Calculated properties

[r2SCAN+rVV10] anatase TiO2 co-doped with 2 In and 1 W on Ti sites per 16 formula units, lowest arrangement found, stress-free, space group C2, the ideal anatase cell's axes a ≤ b (remark: not checked against measurements; includes local shifts around the defects): average polar displacement of Ti along a = 0.009 Å, mean Ti polar displacement along the b axis = 0.009 Å, c component of the average Ti polar displacement = 0.000 Å